[r²SCAN] La₆ZrO₁₂ [R3̄, #148]: net magnetic moment μ = 0.11 Bohr magnetons per atom
[r²SCAN] ScFe₄Ga₄Al₄ [I4/mmm, #139]: net magnetic moment μ = 0.57 Bohr magnetons per atom